Relaxed structures from a DFT study of the aqueous cleavage of the V-O bond of VO(OH)2-OVO(OH)2 (a cluster model of V2O5) by H3PO4; 3 further explicit waters

They can include metastable forms and fragments. Learned potentials proposed many of the starting structures.

An intermediate (13 H, 14 O, 1 P and 2 V atoms, singlet), relaxed in B3LYP-D4 in a continuum of water:
30
pbc="F F F"
O -0.668 2.565 -2.814
V -0.314 0.979 -2.859
O -1.761 0.028 -2.308
O 0.147 0.538 -4.338
O 1.126 0.695 -1.65
V 1.719 -1.059 -0.836
O 1.748 -2.792 0.321
O 1.558 -1.899 -2.199
O 3.258 -0.665 -0.599
O -1.616 0.205 1.845
P -0.095 0.329 1.54
O 0.307 -0.672 0.474
O 0.258 1.785 1.153
O 0.645 0.053 2.878
O -1.425 3.085 -0.162
O -3.103 0.864 -0.135
O 1.931 -2.208 2.958
H -1.936 -0.839 -2.711
H 1.134 -0.832 2.945
H 1.849 -2.629 1.298
H 1.532 -2.873 3.545
H -2.254 0.427 1.07
H -4.048 0.646 -0.128
H 2.439 -3.427 0.071
H -1.148 3.045 -1.106
H -2.207 2.491 -0.124
H -2.717 0.485 -0.97
H -0.447 2.347 0.589
H 1.239 1.431 -1.02
H 2.846 -2.101 3.271

An intermediate (13 H, 14 O, 1 P and 2 V atoms, singlet), relaxed in B3LYP-D4 in a continuum of water:
30
pbc="F F F"
O -1.983 1.541 -2.146
V -1.067 0.282 -2.66
O -1.717 -1.272 -1.985
O -1.129 0.195 -4.261
O 0.778 0.553 -2.257
V 1.692 0.222 -0.488
O 1.859 -0.37 1.492
O 2.572 -1.005 -1.037
O 2.633 1.523 -0.362
O -2.294 1.726 0.407
P -1.161 0.918 1.102
O -0.194 0.388 0.061
O -0.483 1.816 2.165
O -1.836 -0.256 1.868
O -0.125 -3.141 -0.607
O 1.307 3.393 1.318
O -0.08 -2.155 1.871
H -2.26 -1.174 -1.183
H -1.221 -1.066 1.965
H 2.749 -0.681 1.724
H -0.129 -2.608 0.978
H -2.251 1.691 -0.614
H 0.94 4.129 0.802
H 1.224 -1.108 1.727
H -0.629 -2.514 -1.172
H -0.563 -3.997 -0.729
H 1.824 2.857 0.676
H 0.225 2.495 1.816
H 1.379 0.468 -3.016
H -0.057 -2.851 2.546

The products' complex (13 H, 14 O, 1 P and 2 V atoms, singlet), relaxed in B3LYP-D4 in a continuum of water:
30
pbc="F F F"
O 3.374 1.919 3.085
V 2.116 1.26 2.328
O 0.521 1.779 3.108
O 2.175 -0.583 2.415
O 2.082 1.7 0.757
V -0.126 -0.789 -1.371
O 0.208 0.754 -2.389
O 1.261 -1.531 -1.073
O -1.1 -1.783 -2.187
O -0.104 -1.743 2.178
P -1.265 -0.854 1.656
O -0.938 -0.34 0.244
O -2.551 -1.691 1.661
O -1.521 0.348 2.594
O 2.22 2.154 -1.874
O -1.178 1.526 -4.398
O -3.079 -2.909 -0.466
H 0.542 2.064 4.037
H -0.704 0.948 2.814
H 1.063 1.342 -2.237
H -2.433 -2.599 -1.138
H 0.825 -1.309 2.26
H 2.705 -0.984 3.125
H -0.357 1.059 -3.187
H 3.039 1.773 -2.228
H 2.27 2.03 -0.888
H -1.248 0.825 -5.067
H -2.095 1.725 -4.148
H -2.773 -2.228 0.778
H -2.93 -3.866 -0.386

The products' complex (13 H, 14 O, 1 P and 2 V atoms, singlet), relaxed in B3LYP-D4 in a continuum of water:
30
pbc="F F F"
O -1.096 0.89 -1.779
V -2.145 -0.312 -1.783
O -3.002 -0.361 -0.257
O -3.319 -0.162 -3.101
O -1.23 -1.815 -1.935
V 1.901 -0.691 -0.309
O 1.717 -2.328 0.904
O 1.404 -1.544 -1.6
O 3.493 -0.568 -0.314
O -1.444 -0.292 1.847
P -0.268 0.629 1.898
O 0.96 0.232 1.077
O -0.687 2.078 1.471
O 0.187 0.68 3.424
O 1.552 1.139 -1.299
O 1.181 3.437 0.321
O -0.831 -2.811 0.865
H -2.468 -0.248 0.591
H 0.975 1.22 3.605
H 0.734 -2.606 0.923
H -1.123 -1.97 1.288
H -3.29 0.572 -3.741
H 1.542 2.732 -0.256
H 1.971 -2.159 1.827
H 2.048 1.216 -2.132
H 0.591 1.162 -1.55
H 1.906 3.678 0.919
H 0.052 2.649 1.059
H -0.232 -1.755 -1.89
H -1.078 -2.693 -0.073

The products' complex (13 H, 14 O, 1 P and 2 V atoms, singlet), relaxed in B3LYP-D4 in a continuum of water:
30
pbc="F F F"
O 4.537 1.354 0.745
V 2.95 1.093 0.717
O 2.129 1.823 2.196
O 2.579 -0.729 0.718
O 2.288 1.748 -0.626
V -1.17 -0.449 -1.312
O -0.956 -0.876 -3.352
O -2.555 0.379 -1.455
O -1.61 -1.943 -0.926
O 0.394 -1.456 2.02
P -0.621 -0.278 1.856
O -0.627 0.226 0.425
O -1.978 -0.808 2.345
O -0.214 0.892 2.803
O 0.014 1.311 -2.049
O 0.983 -1.192 -1.474
O -3.973 -0.288 0.91
H 2.675 1.995 2.982
H 0.7 1.301 2.603
H -1.674 -1.408 -3.736
H -3.622 -0.054 0.022
H 1.28 -1.261 1.575
H 3.317 -1.346 0.854
H -0.878 -0.08 -3.907
H 0.84 1.483 -1.525
H -0.503 2.13 -2.001
H 1.472 -0.838 -2.232
H 1.571 -1.049 -0.694
H -2.824 -0.603 1.749
H -4.522 -1.077 0.771

The reactants' complex (13 H, 14 O, 1 P and 2 V atoms, singlet), relaxed in B3LYP-D4 in a continuum of water:
30
pbc="F F F"
O 1.654 3.792 1.268
V 1.135 2.352 0.852
O -0.632 2.18 1.12
O 1.958 1.157 1.856
O 1.462 2.026 -0.829
V 1.45 0.738 -2.127
O -0.236 -0.167 -2.157
O 2.6 -0.359 -1.875
O 1.67 1.431 -3.565
O -0.609 -1.587 2.997
P -0.444 -1.412 1.45
O 0.952 -1.103 1.027
O -1.006 -2.767 0.903
O -1.488 -0.338 0.955
O 0.589 0.344 4.263
O -2.128 0.639 -3.686
O -0.62 -2.752 -1.718
H -1.163 2.865 1.561
H -1.204 0.619 1.029
H -0.348 -1.149 -1.978
H 0.144 -3.29 -1.988
H -0.139 -0.864 3.542
H 1.672 0.231 1.558
H -0.988 0.159 -2.771
H 1.13 0.771 3.566
H 1.226 0.046 4.932
H -1.782 0.959 -4.536
H -2.588 1.403 -3.3
H -0.904 -2.854 -0.093
H -1.363 -3.069 -2.259
